Computed values

Formula & Case & Functional & Remark & ⁷¹Ga quadrupole coupling C_Q (eQV_zz/h) [MHz] \\
\hline
amorphous InGaZnO4 with a low mass density of 4.75 g cm⁻³ & Ga atom (bonded to 5 O; 3.58 Å from the defect) at an O vacancy (charge +2; the missing O was bonded to 3 In; nearest metals In at 2.3 Å, In at 2.5 Å, In at 2.7 Å, Ga at 3.2 Å and Ga at 3.6 Å) & LAK on r²SCAN geometries & such values missed their lab check; a learned potential made the glass & -13.4 \\